DFT-r2SCAN gives Y5Pd4In (space group P4/mmm) an energy width ΔE of the hyperbolic window of 0.00 eV and a ⟨ε$_2$^inter⟩ (800–2500 nm) of 20. DFT-r2SCAN predicts that chromium germanium carbide MAX phase has a real permittivity ε′ at 633 nm of 3.6 and an imaginary part of the dielectric function at 633 nm of 22. DFT-r2SCAN predicts that Zr$_4$C$_2$SbP (space group P-6m2) has a L* (CIELAB colour) of 76, a CIELAB red-green coordinate a* of 2, a b* of 9 and a CIELAB chroma C* of 10. r2SCAN+U predicts that RaMn(SO$_4$)$_2$ (space group C2/m) has a density of states effective mass for electrons of 0.52 m₀, an effective density of states for electrons at T = 300 K of 9.4e+18 cm⁻³, an energy separation to the next conduction band of the same spin of 0.63 eV, an effective hole mass of 6.9 m₀, a hole DOS mass m$_{dh}$ of 7.9 m₀ and an effective density of states for holes at T = 300 K of 5.6e+20 cm⁻³.